Simulation summary

amorphous In-Ga oxide (In:Ga = 1:1), O atom (bonded to 1 In and 2 Ga at 1.84 to 2.07 Å), defect-free, quenched sample 8
functional: HSE06 on r2SCAN geometries
remark: such values missed their lab check; a learned potential made the glass
C_Q(¹⁷O): 6.21 MHz